At the DFT (r2SCAN) level, ordered MoS0.5Se1.5 in #44 ((010) in-plane biaxial strain of +2%) shows a hole effective mass (harmonic mean over directions) of 0.757 m_e. At the DFT (PBEsol) level, InGa2Al2P5 in R3m (+3% biaxial strain in the (11-20) plane) shows a hole effective mass (harmonic mean over directions) of 0.280 m_e, an energy relative to the unstrained structure of 19.25 meV atom⁻¹ and an avg. in-plane stress (+ = tension) of 4.752 GPa. According to TPSS, ZrSi7C8 in #6 (remark: doubtful) has a hole effective mass (harmonic mean over directions) of 1.254 m_e. At the DFT (PBEsol) level, ordered CdS0.125Se0.875 in #6 (sheared by +2.25% between the [100] and [001] axes) shows a hole effective mass (harmonic mean over directions) of 0.176 m_e, an energy relative to the unstrained structure of 0.572 meV atom⁻¹ and a shear component of the stress tensor of 0.293 GPa. At the DFT-LDA level, ordered Hf0.75Ti0.25O2 in #215 (remark: doubtful) shows a hole effective mass (harmonic mean over directions) of 2.529 m_e. According to DFT-LDA, Pb3Sn2SeTe4 in #8 (remark: doubtful: the gap is so narrow that the bands may be inverted) has a hole effective mass (harmonic mean over directions) of 0.097 m_e. According to DFT (PBEsol), ordered MgSn0.5Ge0.5O3 in #146 (uniaxial strain ε = +0.8% along [1-100]) (remark: doubtful) has a hole effective mass (harmonic mean over directions) of 1.868 m_e. According to DFT (PBE), Pd3Nb2Se8 in Pbam (-3.6% biaxial strain in the (010) plane, other dimensions held) (remark: doubtful: the gap is so narrow that the bands may be inverted) has a hole effective mass (harmonic mean over directions) of 1.136 m_e. According to PBE+D3, ordered Sn0.25Ge0.75O2 in #65 (+2.4% strain along the [010] axis, no transverse cell relaxation) has a hole effective mass (harmonic mean over directions) of 1.441 m_e. According to SCAN, La2GaAlO6 in C2/m (remark: doubtful) has a hole effective mass (harmonic mean over directions) of 1.528 m_e. At the r2SCAN+D3(BJ) level, ordered BiSI0.5Cl0.5 in #31 shows a hole effective mass (harmonic mean over directions) of 0.957 m_e. According to DFT (PBE), Cu2InAlO4 in P-3m1 (remark: doubtful) has a hole effective mass (harmonic mean over directions) of 3.428 m_e.